| crystal | case | theory | remark | quadrupole coupling C_Q of ⁶⁷Zn [MHz] | field-gradient asymmetry η |
|---|---|---|---|---|---|
| a-In–Ga–Zn–O with cation ratio In:Ga:Zn = 3:1:1 | Zn atom (bonded to 4 O; 3.71 Å from the defect) at an O vacancy holding one H (charge +1; as H on metal; the missing O was bonded to 2 In and 2 Zn; nearest metals Zn at 1.9 Å, Zn at 1.9 Å, In at 2.1 Å, In at 2.5 Å and Zn at 3.7 Å) | r²SCAN | such values missed their lab check; a learned potential made the glass | -27.8 | 0.62 |